Simulation summary

Calculations on Ta₂Te₃ (tantalum telluride) (C2/m, no. 12) with HSE06+D3(BJ) (remark: doubtful: it includes the strain energy of another functional's geometry) yield a ΔEf of -0.43 eV/atom.
Calculations on Ir4PbGe3 (Pm) with r2SCAN yield a ΔEf of -0.16 eV/atom.
Calculations on Ba₂MgAu₆Al intermetallic (R-3m, no. 166) with r2SCAN yield a ΔEf of -0.64 eV/atom.
With rVV10, we obtain for MgBi₂Te₄ (magnesium bismuth telluride) (R-3m, no. 166) a ΔEf of -0.39 eV/atom.